{"compound": "Zr-Pd-Zn compound ZrPd6Zn", "space_group": "P4/mmm", "system": "neutral Pd_Zn, supercell of 32 atoms", "method": "GGA-PBEsol", "N(E) within ~0.4 eV of E_F [states/eV per atom]": 0.700}
{"compound": "VNi2Si3", "space_group": "R3m", "system": "Ge substituting for Si (site 2 of 3), 1 in 12", "method": "GAM", "N(E) within ~0.4 eV of E_F [states/eV per atom]": 0.551}
{"compound": "TaMoS3Te", "space_group": "Pm", "system": "neutral V_S (site 6 of 6), supercell of 24 atoms", "method": "rVV10", "N(E) within ~0.4 eV of E_F [states/eV per atom]": 0.371}
{"compound": "Ti-Au-In compound Ti4AuIn3", "space_group": "P4/mmm", "system": "Al_In (site 2 of 2), 1 in every 12 substituted", "method": "r²SCAN", "N(E) within ~0.4 eV of E_F [states/eV per atom]": 0.856}